Calculated properties

## diamond(100)-(2×1) with each dimer atom capped by one H, etch step (*C)2(*CH)CH + HF(g) → (*C)2(*CH)CF + H2(g) (HF replacing H), supercell cross-section 1.01 nm²
r2SCAN+rVV10 results
d(C–F) of the new bond in the product: 1.40 Å